First-principles data

We ran HSE06 hybrid DFT on ordered GeTe0.25Se0.75 (R-3m) (remark: doubtful: it includes the strain energy of another functional's geometry) and found that its energy of mixing from GeTe and GeSe in the R-3m structure is 4.535 meV/atom.